DFT results

SCAN predicts that Al5As3Sb2 (Imm2) has an electron effective mass m* of 0.33 m0.
r2SCAN predicts that Ca3Y3AsP2S3 (Cm) has a volume of 23.6 Å³ per atom.
LDA gives an In substitutional on Si (site 1 of 2) in α-strontium metasilicate (1 of 6 replaced) a calculated largest E_g near the Fermi energy of 3.638 eV and a calculated E_gap (HOMO-LUMO) of 0.000 eV.
r2SCAN+D3(BJ) predicts that the (11-20) surface of In2Ga2P3As (P3m1) (4.0 Å film) has an ionization potential of 5.83 eV.
WC gives CdCo3O4 (Pm-3m) (remark: not the ground state) a mean density of states in a window of roughly ±0.4 eV centred on E_F of 1.200 states/eV per atom, a spin polarization near the Fermi level of -78.62 % and a largest local spin magnetic moment μ_spin of 2.543 μ_B.
MACE-MPA-0 (machine-learned potential) predicts that Rh3Ni7 (C2/m) has a ΔE_f of 0.03 eV/atom.
PBEsol predicts that the (110) face of Sc4FeGa3 (P4/mmm) (4.5 Å thick layer) has a surface formation energy of 1.40 J m-2.
PBEsol predicts that AgSn2TeSe3 (R-3m) has a mean density of states in a window of roughly ±0.4 eV centred on E_F of 0.401 states/eV per atom.
r2SCAN+SOC predicts that La2WMoC3 (Cm) has a mean density of states in a window of roughly ±0.2 eV centred on E_F of 0.370 states/eV per atom.
LDA predicts that a neutral Ca antisite on the Al site (12-fold site) in CaMn4Al8 (Immm) (26-atom host supercell, chemical potentials taken from the elemental phases) (remark: doubtful: it includes the strain energy of another functional's geometry) has an E_f of 2.87 eV.
r2SCAN predicts that the (100) surface of ZrCu2Si2 (I4/mmm) (7.4 Å film) has a mean density of states in a window of roughly ±0.2 eV centred on E_F of 0.532 states/eV per atom.
PBEsol gives Hf3Zr2Mn (Cmmm) a ΔE_f of -0.04 eV/atom.
vdW-DF gives the (001) face of BaAsF (Cmcm) (4.3 Å thick layer) (remark: doubtful: it includes the strain energy of another functional's geometry) a surface formation energy of 0.58 J m-2.
r2SCAN gives the (110) face of NbCu2Zn3 (P4/mmm) (4.0 Å thick layer) a surface formation energy of 1.56 J m-2.
PET-OMAD-S (machine-learned potential) gives La2CuSi (R3m) (remark: doubtful: it relaxed to a cell whose proportions differ from the given one's by over 8%) a shear modulus (VRH average) of 28.82 GPa, a Hill-averaged Young's modulus of 74.73 GPa, a C11 of 123.7 GPa, a C12 of 50.09 GPa, a C13 of 39.89 GPa and a C33 of 70.01 GPa.
PET-OMat-S (machine-learned potential) predicts that the (10-10) face of ScHf2N3 (P-3m1) (11.0 Å thick layer) has a surface formation energy of 2.70 J m-2.